r2SCAN gives Li2FeBr4 (Cmmm, No. 65) a largest atomic moment of 3.57 μB and a magnetisation of 0.00 T.
r2SCAN gives SrThN4 (C2/m, No. 12) a density of 7.33 g/cm³, an energy above competing phases of 163 meV/atom, a cohesive energy of 5.36 eV/atom and a states at Fermi level of 0.41 per eV per atom.
r2SCAN predicts that Cs2Ag2F13 (P-1, No. 2) has a density of 4.04 g/cm³, an energy above competing phases of -16 meV/atom and a cohesive energy of 2.49 eV/atom.
r2SCAN gives SrLaAu2Si2 (P-6m2, No. 187) (spin-restricted) a density of 7.81 g/cm³, a cohesive energy of 4.48 eV/atom and a states at Fermi level of 0.41 per eV per atom.
r2SCAN predicts that Ti5CuSn3 (P6_3/mcm, No. 193) has a density of 6.82 g/cm³, an energy above competing phases of -32 meV/atom, a cohesive energy of 4.50 eV/atom and a states at Fermi level of 0.64 per eV per atom.
r2SCAN predicts that Tb2Ru2CuSi (C2/m, No. 12) (remark: 4f moments left out; the magnetic order is undecided) has a largest atomic moment of 0.23 μB, a magnetisation of 0.05 T, a size of the spin polarisation at Fermi level of 10 % and a lead of parallel spins over the best other order of 0.0 meV per magnetic atom.
r2SCAN predicts that KPt2Si2 (I4/mmm, No. 139) has a density of 8.45 g/cm³, a cohesive energy of 4.84 eV/atom and a states at Fermi level of 0.41 per eV per atom.
PBE gives calcium acetylide (Pa-3, No. 205) a net magnetic moment of 0.00 μB per atom.
HSE06 predicts that Li2AgF6 (C2/m, No. 12) has a formation energy of -1.76 eV per atom.
HSE06 predicts that Ta2O4IBr (Amm2, No. 38) has a calculated band gap of 1.55 eV.
a learned potential, on a structure that the potential relaxed and DFT didn't gives Pd5In4 (P4/m, No. 83) a volume by a learned potential, on a structure that it relaxed and DFT didn't of 17.76 Å³ per atom, a formation energy by a learned potential, on a structure that it relaxed and DFT didn't of -0.495 eV per atom and an energy above rivals by a learned potential, on a structure that it relaxed and DFT didn't of 139 meV per atom.
r2SCAN gives Ra2SiO4 (P3m1, No. 156) a density of 6.66 g/cm³, an energy above competing phases of 320 meV/atom and a cohesive energy of 5.53 eV/atom.
r²SCAN+U gives Li3Cr2O5 (P1, No. 1) a calculated least direct gap of 0.56 eV.
r²SCAN+rVV10 gives AgPtTe4 (P-3m1, No. 164) a formation energy of -0.17 eV per atom.
r²SCAN+U gives AgCoF3 (R-3, No. 148) (remark: the magnetic order is undecided) a largest atomic moment of 2.63 μB, a magnetisation of 0.50 T and a lead of parallel spins over the best other order of -0.2 meV per magnetic atom.
r²SCAN+rVV10 predicts that Li2PdF6 (P4_2/mnm, No. 136) has a calculated least direct gap of 2.50 eV.
r2SCAN gives Co10Ge3O16 (R-3m, No. 166) a density of 6.03 g/cm³, an energy above competing phases of 34 meV/atom and a cohesive energy of 4.95 eV/atom.
r²SCAN+rVV10 predicts that CdSc2Se4 (P-3m1) (no spin) has a shear modulus of 15.6 GPa and a Young's modulus of 41.9 GPa.
PBEsol+DMFT at 600 K predicts that NiPd3Zn (P4/nmm, No. 129) (double counting: following, kelvin: 600) has a magnetic ions' share of the states at the poorer edge of the gap by DMFT, taken as 0 if there is no gap or a wide band sets it of 0.0 %.
HSE06 predicts that K6AgO2Cl (P4/mmm, No. 123) has a calculated least direct gap of 1.87 eV, a density of 2.35 g/cm³ and an energy above competing phases of 33 meV/atom.
HSE06 predicts that RbK5O3 (R-3m, No. 166) has a calculated band gap of 1.94 eV.
HSE06 gives K2Ti2O3S2 (C2/m, No. 12) a calculated band gap of 3.04 eV.
PET-MAD, by classical dynamics gives HgThF6 (P21/m) (element: F, temperature: 800, vacancies: 2) a log10 of F's tracer diffusion coefficient (or its upper limit) at 800 K with 2% of its sites empty, in dynamics under a universal potential of -6.20 cm²/s, a log10 of F's ionic conductivity (or its upper limit) at 800 K with 2% of its sites empty, in dynamics under a universal potential of -0.94 S/cm and an activation energy of F's diffusion with 2% of its sites empty, in dynamics under a universal potential of 0.38 eV.
HSE06 predicts that Rb2CuCoCl6 (I4/mmm, No. 139) has a calculated band gap of 2.25 eV.